First-principles data

formula & system & method & remark & ¹⁷O quadrupole coupling constant (C_Q) [MHz] \\
\hline
amorphous InGaZnO₄ generated with a cooling rate of 270 K/ps & O atom (bonded to 1 In and 3 Zn; 2.86 Å from the defect) at an O vacancy holding one H (charge +1; as H on metal; the missing O was bonded to 2 In and 2 Zn; nearest metals Zn at 2.0 Å, Zn at 2.0 Å, In at 2.1 Å, Zn at 3.2 Å and Ga at 3.3 Å) & HSE06 on r2SCAN geometries & such values missed their lab check; a learned potential made the glass; includes a lasting rearrangement of the glass & -3.96 \\